At the PBE+D3(BJ) level, the (110) face of 3C-silicon carbide (7.7 Å film, hydrogen-capped) shows an E$_{vac}$ − E$_{CBM}$ of 3.1 eV.